tetragonal ordered Ge0.5Si0.5Se2 [P-42m], orbitals: Ge Se Si by r²SCAN+rVV10 => Si p contribution to the monolayer conduction band minimum 0.00 %